DFT results

Ru solute in the Σ19 (331)/[1-10] symmetrical tilt grain boundary of fcc Cu, area per solute atom of 1.11 nm² by r2SCAN meta-GGA (remark: this method missed its lab check) → segregation energy from a substitutional site in bulk Cu (negative if bound) (most stable site) -0.12 eV